Relaxed structures from a DFT study of a free-standing 1.28 nm thick (100) film of NiSi (Pnma); 20 atomic layers, both faces Si-terminated and cut 0.87 Å above the next Ni layer, with 5.4 F atoms/nm² adsorbed in an ordered layer on the top face

They can include metastable forms, forms that only their symmetry keeps from distorting, and reference structures, such as a clean host or a free molecule. Many lattices were held, and may come from another functional.

A film (1 F, 10 Ni and 10 Si atoms), relaxed in PBEsol:
21
Lattice="3.3378 0 0 0 5.5713 0 0 0 27.1" pbc="T T F"
Si 2.499 5.12 7.616
Ni 2.499 1.739 8.404
Ni 0.83 3.838 8.49
Si 0.83 0.557 9.269
Si 2.499 3.299 10.03
Ni 2.499 1.089 10.941
Ni 0.83 4.595 11.009
Si 0.83 2.376 11.861
Si 2.499 5.144 12.608
Ni 2.499 1.794 13.457
Ni 0.83 3.869 13.582
Si 0.83 0.516 14.423
Si 2.499 3.291 15.168
Ni 2.499 1.084 16.014
Ni 0.831 4.578 16.134
Si 0.83 2.36 16.98
Si 2.5 5.19 17.735
Ni 2.5 1.789 18.554
Ni 0.831 3.971 18.662
Si 0.83 0.539 19.509
F 2.498 3.322 19.86

A film (1 F, 10 Ni and 10 Si atoms), relaxed in PBEsol:
21
Lattice="3.3378 0 0 0 5.5713 0 0 0 27.1" pbc="T T F"
Si 2.499 5.077 7.644
Ni 2.497 1.7 8.431
Ni 0.829 3.797 8.518
Si 0.829 0.519 9.295
Si 2.497 3.263 10.057
Ni 2.493 1.055 10.966
Ni 0.825 4.561 11.036
Si 0.822 2.343 11.889
Si 2.492 5.112 12.635
Ni 2.484 1.762 13.485
Ni 0.821 3.838 13.608
Si 0.814 0.485 14.45
Si 2.488 3.261 15.193
Ni 2.478 1.051 16.045
Ni 0.828 4.547 16.156
Si 0.801 2.322 17.003
Si 2.514 5.152 17.763
Ni 2.489 1.773 18.593
Ni 0.868 3.909 18.659
Si 0.8 0.474 19.532
F 2.068 3.132 19.994

A film (1 F, 10 Ni and 10 Si atoms), relaxed in PBEsol:
21
Lattice="3.3378 0 0 0 5.5713 0 0 0 27.1" pbc="T T F"
Si 2.499 4.983 7.595
Ni 2.499 1.597 8.388
Ni 0.83 3.704 8.477
Si 0.83 0.414 9.257
Si 2.499 3.149 10.024
Ni 2.499 0.942 10.934
Ni 0.83 4.451 10.997
Si 0.83 2.23 11.859
Si 2.499 4.999 12.601
Ni 2.499 1.646 13.48
Ni 0.83 3.722 13.574
Si 0.83 0.363 14.431
Si 2.499 3.158 15.172
Ni 2.499 0.914 16.047
Ni 0.83 4.43 16.118
Si 0.83 2.233 16.96
Si 2.499 4.977 17.847
Ni 2.499 1.683 18.505
Ni 0.83 3.731 18.645
Si 0.83 0.546 19.498
F 0.83 0.155 21.064

A film (1 F, 10 Ni and 10 Si atoms), relaxed in r2SCAN:
21
Lattice="3.3378 0 0 0 5.5713 0 0 0 27.1" pbc="T T F"
Si 2.499 4.991 7.587
Ni 2.499 1.587 8.395
Ni 0.83 3.718 8.467
Si 0.83 0.399 9.241
Si 2.499 3.136 10.027
Ni 2.499 0.947 10.94
Ni 0.83 4.443 10.987
Si 0.83 2.237 11.86
Si 2.499 5.007 12.607
Ni 2.499 1.638 13.489
Ni 0.83 3.727 13.569
Si 0.83 0.352 14.43
Si 2.499 3.147 15.176
Ni 2.499 0.915 16.054
Ni 0.83 4.419 16.118
Si 0.83 2.237 16.952
Si 2.499 5 17.874
Ni 2.499 1.684 18.514
Ni 0.83 3.739 18.636
Si 0.83 0.57 19.505
F 0.83 0.133 21.048
